Calculated properties

[LDA] ordered W0.5Mo0.5O3 (Pmn2_1, no. 31): effective mass of electrons = 0.79 mₑ
[PBEsol] BiSc2SbSe2Te4, 2D form (remark: doubtful: it includes the strain energy of another functional's geometry): mixing enthalpy ΔH_mix with respect to BiSb3Se2Te4 and BiSc3Se2Te4 in the same 2D structure = 9.312 meV/atom
[PBE] ZrN (P63/mmc), neutral Zr vacancy, 36-atom cell: mean outward NN displacement Δr around the defect = 0.109 Å, maximum change in position of a host atom = 0.112 Å
[PBE+D3(BJ)] ordered BiSbSe1.5Te1.5 (Cm, no. 8), 2D form, 2-layer-thick film (remark: doubtful): IP = 5.5 eV
[r2SCAN+D3(BJ)] Mo2SSe2Te (P21/m), sheet, 1 layer: cleavage energy Ecl = 0.4 J/m²
[r2SCAN+D3(BJ)-ATM] InGa2Al3N6 (Pm), neutral Ga interstitial, 24-atom cell: calculated widest DOS gap near the Fermi level EF = 0.799 eV, calculated energy gap between occupied and unoccupied states = 0.000 eV
[LDA] NaLi6Sc (R-3m, no. 166), point defect Ga(Li) (next to 4 Li, 1 Na and 3 Sc), 1 out of 24: ΔE_sub = -1.8 eV
[PET-OMat-S+D3(BJ) (machine-learned potential)] In2S3 (R-3m, no. 166), 2D form, 2-layer-thick film: cleavage energy Ecl = 0.3 J/m²
[PBE] ZrPtS2Te2 (Pm, no. 6), point defect Br(Te) (next to 2 Pt and 1 Zr), 1 out of 8: D(E) averaged from about 0.4 eV below to about 0.4 eV above EF = 0.280 states/eV per atom
[SCAN] chalcopyrite CuInS2 (I-42d), (110) surface, 7.8 Å film: IP = 5.2 eV; vs experimental value: CuInS2 (I-42d): ionisation energy 5.05 eV
[PET-OMat-S (machine-learned potential)] ZrMoCN (P3m1, no. 156): Voigt–Reuss–Hill shear modulus = 132.5 GPa, E_VRH = 339.8 GPa, C11 = 454.0 GPa, C12 = 165.1 GPa, C13 = 155.6 GPa, C33 = 485.2 GPa
[vdW-DF] Al5N3As2(100) surface (I-4m2, no. 119), 5.3-Å-thick slab: electron work function = 4.1 eV